An O atom (bonded to 3 Ga; 3.64 Å from the defect) at an O vacancy holding two H (charge +2; as one H on metal and a hydroxyl; the missing O was bonded to 2 Ga and 1 Zn; nearest metals Ga at 1.8 Å, Ga at 2.1 Å, Zn at 2.5 Å, Ga at 2.9 Å and Ga at 3.1 Å) in amorphous gallium zinc oxide with an atomic Ga:Zn ratio of 5:1 was studied in r2SCAN (remark: not checked against measurements; a learned potential made the glass; without the cell's charged background, about 0.2 eV higher per unit of positive charge; with the core hole its sign may differ), where its initial-state O 1s core-level shift (CLS) from the mean O binding energy in the defect-free film equals 0.19 eV and its initial-state ΔBE(O 1s) vs. the same atom without the defect equals 0.04 eV.